Mg2CdTe3 (Imm2) (temperature: 300) was studied in r2SCAN+rVV10, where its lattice thermal conductivity along the most conductive direction at 300 K (BTE, r2SCAN) equals 6.18 W/(m·K), its Tr(κ$_L$)/3 of the isotopically pure material at 300 K (BTE, r2SCAN functional) equals 5.51 W/(m·K), its four-phonon scattering fraction for heat-carrying modes at 300 K from the Boltzmann transport equation with r2SCAN equals 19.5 %, its MFP below which phonons contribute 50% of κ$_{lat}$ at 300 K (r²SCAN, BTE) equals 145.6 nm, its κ$_L$ along a at 300 K (BTE, r2SCAN) equals 6.18 W/(m·K) and its lattice contribution to the thermal conductivity along b at 300 K (Boltzmann transport, r2SCAN meta-GGA) equals 4.89 W/(m·K).
dolomite CaMg(CO$_3$)$_2$ (R$\bar{3}$) was studied in r²SCAN, where its lattice thermal conductivity along the most conductive direction at 300 K (BTE, r2SCAN) equals 7.63 W/(m·K).
CaMg$_2$Sb$_2$ (P$\bar{3}$m1) was studied in r²SCAN, where its lattice thermal conductivity along the most conductive direction at 300 K (BTE, r2SCAN) equals 5.58 W/(m·K).
Within r²SCAN, TlAc$_3$O$_6$ (Cmc2$_1$) is found to have a lattice thermal conductivity along the most conductive direction at 300 K (BTE, r2SCAN) of 3.71 W/(m·K).